First-principles data

Within r2SCAN with spin–orbit coupling, NbCsS3 (P21/m) is found to have a magnitude of the valence-band spin splitting of 0.00 meV, a valence-band spin-splitting coefficient α of 0.00 eV Å, a spin-orbit-induced spin splitting in the conduction band of 0.00 meV and a coefficient α of the linear-in-k spin splitting in the conduction band of 0.00 eV Å.
TaCoKS3 (P21/m) was studied in r2SCAN, where its V/N equals 20.4 A^3/atom.
Within r2SCAN+rVV10, K2MnSnTe4 (I-42m) is found to have a distance between the nearest tin and tellurium atoms of 2.77 Å, a distance between the nearest manganese and tellurium atoms of 2.78 Å and a K–K nearest-neighbor distance of 3.60 Å.
IrRhMn2Ti2Si2 (P-4m2) was studied in r2SCAN, where its energy above the convex hull equals 73 meV atom⁻¹, its cohesive energy equals 5.44 eV atom⁻¹, its theoretical density equals 9.15 g/cc and its formation energy per atom including spin-orbit coupling equals -0.725 eV atom⁻¹.